## KGe3AsP2 (Pnma)
r²SCAN+rVV10 results
density: 3.86 g/cc
E_hull (compound itself excluded from the hull): 8 meV per atom
cohesive energy: 3.57 eV atom⁻¹